Calculated properties

## NaCaBe2B2O6F (Cc)
r²SCAN results
Ca quadrupolar coupling constant C_Q (absolute value): 3.09 MHz
highest-frequency Ca NQR line: 0.658 MHz
EFG tensor eigenvalue V_zz for F: 7.74 ×10²¹ V/m²
asymmetry parameter η of the F EFG tensor: 0.02

## SrMg2Ag9 (R-3m)
r²SCAN results
Mg quadrupolar coupling constant C_Q (absolute value): 0.338 MHz
highest-frequency Mg NQR line: 0.101 MHz

## GdRb3Sb2O6 (P-3m1)
r²SCAN results
Sb quadrupolar coupling constant C_Q (absolute value): 398 MHz
highest-frequency Sb NQR line: 119 MHz
EFG tensor eigenvalue V_zz for O: 7.82 ×10²¹ V/m²
asymmetry parameter η of the O EFG tensor: 0.12
O quadrupolar coupling constant C_Q (absolute value): 4.84 MHz
highest-frequency O NQR line: 1.45 MHz

## La5B2O2N4 (C2/m)
r²SCAN results
O quadrupolar coupling constant C_Q (absolute value): 0.632 MHz
highest-frequency O NQR line: 0.178 MHz

## Ti2HfTe4 (C2/m)
r2SCAN+rVV10 results
Ti quadrupolar coupling constant C_Q (absolute value): 16.9 MHz
highest-frequency Ti NQR line: 3.56 MHz

## EuInCl3 (Cmcm)
r2SCAN+rVV10 results
In quadrupolar coupling constant C_Q (absolute value): 30.1 MHz
highest-frequency In NQR line: 4.95 MHz

## Sr2RhPdH6 (I4/mmm)
r²SCAN results
Pd quadrupolar coupling constant C_Q (absolute value): 41.4 MHz
highest-frequency Pd NQR line: 12.4 MHz

## Al3CuCa (Pnma)
r²SCAN results
Cu quadrupolar coupling constant C_Q (absolute value): 4.71 MHz
highest-frequency Cu NQR line: 2.49 MHz

## Sn4Zn3CuBa2 (P-4m2)
r²SCAN results
Cu quadrupolar coupling constant C_Q (absolute value): 7.38 MHz
highest-frequency Cu NQR line: 3.69 MHz

## In2ZnAu8 (Immm)
r²SCAN results
In quadrupolar coupling constant C_Q (absolute value): 116 MHz
highest-frequency In NQR line: 19.1 MHz

## K2Li2UTe4 (C2/m)
r2SCAN+rVV10 results
Li quadrupolar coupling constant C_Q (absolute value): 0.023 MHz
highest-frequency Li NQR line: 0.012 MHz

## SrNi4Si6 (I-42m)
r²SCAN results
Ni quadrupolar coupling constant C_Q (absolute value): 6.45 MHz
highest-frequency Ni NQR line: 3.68 MHz

## Hf2Sc3Sb3 (P63/mcm)
r²SCAN results
Hf quadrupolar coupling constant C_Q (absolute value): 422 MHz
highest-frequency Hf NQR line: 90.5 MHz
EFG tensor eigenvalue V_zz for Sb: 5.18 ×10²¹ V/m²
asymmetry parameter η of the Sb EFG tensor: 0.10
Sb quadrupolar coupling constant C_Q (absolute value): 68.0 MHz
highest-frequency Sb NQR line: 20.4 MHz

## Zn4CsSbO7 (P63mc)
r²SCAN results
Sb quadrupolar coupling constant C_Q (absolute value): 7.56 MHz
highest-frequency Sb NQR line: 2.27 MHz

## PdNb2Ta2 (Fmmm)
r²SCAN results
Nb quadrupolar coupling constant C_Q (absolute value): 29.7 MHz
highest-frequency Nb NQR line: 4.93 MHz
EFG tensor eigenvalue V_zz for Pd: -4.73 ×10²¹ V/m²
asymmetry parameter η of the Pd EFG tensor: 0.24
Pd quadrupolar coupling constant C_Q (absolute value): 75.6 MHz
highest-frequency Pd NQR line: 22.4 MHz

## NpK2I4Cl2 (C2/m)
r2SCAN+U results
I quadrupolar coupling constant C_Q (absolute value): 219 MHz
highest-frequency I NQR line: 62.1 MHz
EFG tensor eigenvalue V_zz for Cl: 3.40 ×10²¹ V/m²
asymmetry parameter η of the Cl EFG tensor: 0.04
Cl quadrupolar coupling constant C_Q (absolute value): 6.72 MHz
highest-frequency Cl NQR line: 3.36 MHz